Q: What does r2SCAN give for ScGa5As (P-1)?
A: The enthalpy of formation is -0.36 eV/atom.

Task: estimate the r2SCAN+rVV10 result for MgScCl4 (P2/m).
Answer: enthalpy of formation -2.22 eV/atom

Q: What does r2SCAN+U give for RuMoF6 (Imma)?
A: The enthalpy of formation is -2.30 eV/atom.

Task: estimate the r2SCAN result for strontium sulphate (Pbcn).
Answer: enthalpy of formation -2.40 eV/atom
Measurements on SrSO4 (Pnma) find a formation enthalpy of -1453.1 kJ/mol (298 K).

Q: What does r2SCAN give for Y2Ti2Si3 (I2_13)?
A: The enthalpy of formation is -0.53 eV/atom.

Q: What does r2SCAN+rVV10 give for Al3Si4Sb3 (R-3m)?
A: The enthalpy of formation is 0.22 eV/atom.

Task: estimate the r2SCAN+rVV10 result for magnesium germanium diarsenide (I-42d).
Answer: enthalpy of formation -0.34 eV/atom

Task: estimate the r2SCAN result for CuZn9O10 (P1).
Answer: enthalpy of formation -1.51 eV/atom